{"formula": "sulfur segregated at the Rh(111)∥N-terminated wz-AlN(000-1) coincidence interface", "case": "1 solute per 0.75 nm², 4:3 surface unit cell match, twist angle 30°, AlN strain -0.1% and -0.1%", "xc": "r2SCAN meta-GGA", "remark": "not checked against measurements; an idealized interface, with no sites tried inside the AlN; includes a transfer of charge that parted faces wouldn't have", "solute segregation energy to the free AlN fracture surface relative to a substitutional site in bulk Rh (negative if bound) [eV]": -2.03}
{"formula": "zinc indium gallium oxide ZnInGaO4", "sg": "R3m", "case": "Ba substitutional on Zn (BaZn)", "xc": "DD-RSH-CAM", "lower end of the stable charge-state range [e]": 0.00}
{"formula": "interstitial hydrogen in amorphous indium gallium zinc oxide (In:Ga:Zn = 10:1:1)", "case": "sample #6 (177 atoms), Fermi level at the CBM, relative to ½H2", "xc": "HSE06 (relaxed in HSE06)", "remark": "a learned potential made the glass; the activation energy is too high, to judge by measurements", "sum of the lowest formation energy and the long-range migration barrier, charge +1 [eV]": -0.18}
{"formula": "the gas-phase dissociation SrF2⁺ → SrF⁺ + F", "xc": "ωB97M-V//ωB97X-D3(BJ)", "remark": "not checked against measurements", "0 K dissociation energy [eV]": 0.86}
{"formula": "the gas-phase dissociative ionization e⁻ + SiI(NMe2) → SiI⁺ + NMe2 + 2 e⁻", "xc": "B2GP-PLYP-D3(BJ)//ωB97X-D3(BJ)", "remark": "not checked against measurements", "thermodynamic threshold (T = 0 K) [eV]": 11.08}
{"formula": "H-covered Si(111)", "case": "neutral Ge atom on Si's site, periodic surface cell, 1.15 nm²", "xc": "r2SCAN+rVV10", "mean Ge–host bond length ⟨d⟩ at a site in the outermost atomic layer [angstrom]": 2.38, "average Ge–host bond length for Ge in the second atomic layer [angstrom]": 2.38, "mean distance from Ge in the third atomic layer to its bonded host neighbours [angstrom]": 2.39, "mean length of the Ge atom's bonds to the host (in the fourth atomic layer) [Å]": 2.39, "mean length of the Ge atom's bonds to the host (in the eighth atomic layer) [Å]": 2.39}
{"formula": "Ru_3 on H-terminated Si(100)-(2×1), one H per dimer atom", "case": "putative global minimum, including any reaction with the surface", "xc": "r2SCAN+rVV10", "remark": "this method missed its lab check; an atom lies within the surface; it reacts with the surface, and a lower structure may well be missing", "island binding energy per atom with respect to well-separated adatoms (> 0 if bound) [eV]": 0.69, "formation energy per metal atom (reference: bulk metal) [eV]": 1.45, "per-atom atomisation energy of the adsorbed cluster into gas-phase atoms, leaving the clean slab [eV]": 5.22}
{"formula": "amorphous SiO2 with 4.1 OH per nm²", "case": "benzenethiol adsorbed, 1.45 nm² cell", "xc": "transition-state theory on optB88-vdW//r2SCAN+rVV10", "remark": "not checked against measurements; one patch of a glass that a learned potential made; the slab has a lower form", "Arrhenius activation energy of molecular desorption at 250 °C [eV]": 1.05, "common logarithm of k_des in s⁻¹ for the molecularly adsorbed species leaving intact at 150 °C": 4.9, "common logarithm of k_des in s⁻¹ for the molecularly adsorbed species leaving intact at 250 °C": 7.3, "common logarithm of k_des in s⁻¹ for the molecularly adsorbed species leaving intact at 350 °C": 8.9, "common logarithm of k_des in s⁻¹ for the molecularly adsorbed species leaving intact at 450 °C": 10.1}